First-principles data

crystal & space group & case & theory & remark & γ$_{surf}$ [J/m2] \\
\hline
monoclinic Zn$_{15}$Mg$_{16}$LiTe$_{31}$F & Cm & (11$\bar{1}$) face & r²SCAN & - & 0.3 \\
orthorhombic TaCeC$_2$ & Pnma & (103) face & r²SCAN & - & 2.0 \\
triclinic Ag$_{23}$PbHgO$_{32}$P$_7$ & P1 & ($\bar{1}$11) face & r²SCAN & - & 0.5 \\
MnFe & Pmma & (001) surface & r²SCAN & - & 1.7 \\
tetragonal InLa$_2$Ge$_2$ & P4/mbm & (310) face & r2SCAN+rVV10 & - & 1.0 \\
monoclinic ordered In$_{0.2}$Al$_{0.8}$N & P2$_1$ & (10$\bar{3}$) face & r²SCAN & - & 2.2 \\
monoclinic Mo$_3$Nb$_2$O$_{14}$ & Pm & (001) face & r²SCAN & may be polar & 0.9 \\
cubic TaThN$_3$ & - & (110) face & r²SCAN & perhaps lowered by a distortion & 1.9 \\
tetragonal Zn$_3$Ir$_2$Nb$_2$Mg & I$\bar{4}$2d & (114) face & r²SCAN & may be polar & 2.0 \\
rhombohedral AuMo$_2$N & R$\bar{3}$m & (0001) face & r²SCAN & - & 1.0 \\
cubic PtBaSi & P2$_1$3 & (110) face & r²SCAN & - & 0.9 \\
orthorhombic BeBaHF$_3$ & Pnma & (211) face & r²SCAN & - & 0.5 \\
tetragonal TaGaTe & P4/nmm & (001) face & r²SCAN & - & 0.1 \\
AgScS2 & P3m1 & (10-10) surface & r²SCAN & may be polar & 0.6 \\
IrCu17P9 & I-4m2 & (301) surface & r²SCAN & - & 0.8 \\
triclinic Dy$_{16}$O$_{25}$ & P1 & (3$\bar{1}$1) face & r²SCAN & may be polar & 1.1 \\
tetragonal Fe$_8$LaCa$_3$As$_8$ & P4/mmm & (113) face & r²SCAN & - & 0.7 \\
monoclinic Ti$_2$BN & Cm & (100) face & r²SCAN & - & 2.9 \\
rhombohedral AgLiCl$_2$ & R$\bar{3}$m & (01$\bar{1}$5) face & r²SCAN & - & 0.3 \\
orthorhombic Zr$_4$SrN$_6$ & Cmcm & (130) face & r²SCAN & - & 1.3 \\
tetragonal ordered Mg$_{0.2}$Cd$_{0.8}$Te & I$\bar{4}$m2 & (001) face & r2SCAN+rVV10 & - & 0.5 \\
rhombohedral Pt$_2$CsTe$_3$ & R$\bar{3}$m & (0001) face & r2SCAN+rVV10 & - & 0.2 \\
rhombohedral La$_2$OS & R$\bar{3}$m & (10$\bar{1}$1) face & r²SCAN & - & 0.9 \\
ScNi3 & R-3m & (02-21) surface & r²SCAN & - & 2.1 \\